Simulation summary

We ran TASK on r2SCAN+rVV10 geometries on a short-circuited W(110)/HfO₂(001)/W(110) capacitor with a polar Pca2_1 film (8 cation planes thick, bcc W strained to fit the film, abrupt single-domain model, polarization counted from cubic fluorite, with 1/2 N added for each outermost cation at its top interface) (remark: not checked against measurements; such voltages were far off in lab checks, mostly with the wrong sign) and found that its built-in voltage (top electron barrier minus bottom, at zero displacement field) is -0.09 V.
We ran r2SCAN+rVV10 on a shorted capacitor of polar (Pca21) HfO2 (111) between Ru(0001) electrodes (6 cation planes thick, hcp Ru strained to fit the film, abrupt single-domain model, polarization counted from cubic fluorite, with 1 O added for each outermost cation at its top interface) (remark: not checked against measurements; such voltages were far off in lab checks, mostly with the wrong sign) and found that its built-in voltage (top electron barrier minus bottom, at zero displacement field) is 0.75 V.